LAK ΔSCF on r2SCAN geometries predicts that the nearest metal to an H on metal at an O vacancy holding one H (charge -1; with two electrons trapped on metals) in amorphous InGaZnO4 (remark: not checked against measurements; a learned potential made the glass; without the cell's charged background, about 0.2 eV higher per unit of positive charge; some sites may ionize in a larger cell; some sites include a lasting rearrangement of the glass; most sites are probably less stable than at charge +1) has a Zn 2p binding energy minus its mean value in the defect-free film (averaged over 15 Zn sites) of 0.13 eV, a minimum Zn 2p core-level binding-energy shift over 15 Zn sites (relative to the Zn mean in the defect-free film) of -0.17 eV, a maximum ΔE$_B$(Zn 2p) over 15 Zn-occupied sites, referenced to the mean for Zn in the defect-free film of 0.53 eV, a site-averaged zinc 2p core-electron binding energy shift (ΔCEBE) for the 12 sites bonded to 3 oxygen and 1 hydrogen atoms, relative to the zinc mean in the defect-free film of 0.13 eV and a site-averaged zinc 2p core-electron binding energy shift (ΔCEBE) for the 3 sites bonded to 4 oxygen and 1 hydrogen atoms, relative to the zinc mean in the defect-free film of 0.10 eV. r2SCAN+rVV10 gives the band of the symmetric C-H stretch of CH3 bonded to N (2 modes per cell) at the reacting site after the step O-H* + SiMe2(NMe2)2 → O-SiMe(NMe2)2* + CH4 on amorphous SiO$_2$ with 4.1 OH/nm² (1.5 nm² surface cell) (remark: such values missed their lab check in r2SCAN+rVV10; one small patch, and a learned potential made the glass; the product may have lower forms) a harmonic vibrational frequency (intensity-weighted average) of 2976 1/cm, a Morse estimate of the anharmonic vibrational wave number of 2841 1/cm and a harmonic band position after H → D exchange of 2145 1/cm.